Computed values

RPBE gives an ordered alloy with Sn on 1 of 16 Si sites in elemental silicon (space group Fd-3m, #227) (neutral Si15Sn supercell, space group F-43m, uniaxial tension along [111], all other stress components relaxed) a true stress σ at a tensile strain of 15% of 16.0 GPa, a true stress σ at a tensile strain of 17.5% of 16.2 GPa, a true stress σ at a tensile strain of 18.8% of 16.0 GPa and a true stress σ at a tensile strain of 20% of 15.4 GPa.
RPBE gives an ordered alloy with S on 1 of 8 N sites in aluminium nitride (space group P6_3mc, #186) (WZ structure, P3m1 Al8N7S cell, charge state q = 0, tension ∥ [0001], other σij = 0) a true stress σ at a tensile strain of 1% of 2.74 GPa, a true stress σ at a tensile strain of 2.5% of 6.88 GPa, a true stress σ at a tensile strain of 5% of 13.5 GPa, a true stress σ at a tensile strain of 7.5% of 19.4 GPa, a true stress σ at a tensile strain of 10% of 23.8 GPa and a true stress σ at a tensile strain of 11.2% of 24.9 GPa.
RPBE predicts that SiC (space group P63mc) (4H polytype, in tension along [2-1-10], other stresses relaxed) has a true stress σ at a tensile strain of 1% of 4.41 GPa, a true stress σ at a tensile strain of 2.5% of 10.6 GPa, a true stress σ at a tensile strain of 5% of 19.8 GPa, a true stress σ at a tensile strain of 7.5% of 27.7 GPa, a true stress σ at a tensile strain of 10% of 34.4 GPa and a true stress σ at a tensile strain of 12.5% of 39.9 GPa.